barium aluminum tantalate (Ba2AlTaO6) [R-3m], cadmium substituting for aluminum (site 1 of 2), 1/4 substitution; HSE06; calculated widest gap near the Fermi level 4.273 eV; calculated gap between filled and empty levels 0.000 eV; net spin moment of the cell 1 μB; largest spin moment on one atom 0.283 μB